We ran HSE06 with independent particles, at long wavelengths on LaMgZnNbN₄ (P3₁) (wavelength: 589) and found that its static refractive index (HSE06, independent-particle approximation) is 2.43 and its long-wavelength birefringence in the independent-particle approximation with HSE06 bands is 0.004.
When ZnAl₂Te₄ (zinc aluminum telluride) (I-42m) (wavelength: 193) is calculated with HSE06 with independent particles, at long wavelengths, the static refractive index (HSE06, independent-particle approximation) is 2.64 and the long-wavelength birefringence in the independent-particle approximation with HSE06 bands is 0.017.
We ran HSE06 with independent particles, at long wavelengths on BaPdF₆ (barium hexafluoropalladate) (R-3m) (wavelength: 193) and found that its static refractive index (HSE06, independent-particle approximation) is 1.71 and its long-wavelength birefringence in the independent-particle approximation with HSE06 bands is 0.055.
When HfZrO₂S₂ (P4mm) (wavelength: 193) is calculated with HSE06 with independent particles, at long wavelengths, the static refractive index (HSE06, independent-particle approximation) is 2.78 and the long-wavelength birefringence in the independent-particle approximation with HSE06 bands is 0.061.
When CaTiO₃ (calcium titanate) (R-3c) (wavelength: 193) is calculated with HSE06 with independent particles, at long wavelengths, the static refractive index (HSE06, independent-particle approximation) is 2.15 and the long-wavelength birefringence in the independent-particle approximation with HSE06 bands is 0.021. When CaTiO3 (Pnma) is measured, the refractive index is 2.35 (average over directions). When CaTiO3 (perovskite, Pnma) is measured, the size of the birefringence is 0.017 (at 589 nm).
When CrTiNbO₆ (P312) (wavelength: 193) is calculated with HSE06 with independent particles, at long wavelengths, the static refractive index (HSE06, independent-particle approximation) is 2.37 and the long-wavelength birefringence in the independent-particle approximation with HSE06 bands is 0.031.
We ran HSE06 with independent particles, at long wavelengths on CaZnP2 (P21/m) (wavelength: 248) and found that its static refractive index (HSE06, independent-particle approximation) is 3.09 and its long-wavelength birefringence in the independent-particle approximation with HSE06 bands is 0.150.
When HfOS (hafnium oxysulfide) (P2₁3) (wavelength: 193) is calculated with HSE06 with independent particles, at long wavelengths, the static refractive index (HSE06, independent-particle approximation) is 2.44 and the long-wavelength birefringence in the independent-particle approximation with HSE06 bands is 0.000.